According to BEEF-vdW, a neutral interstitial hydrogen atom (H_i) in Ag2Zn7 in P-31m, trigonal (supercell of 27 atoms, under zinc-rich conditions) (remark: doubtful: it includes the strain energy of another functional's geometry) has a defect formation energy of 1.4 eV.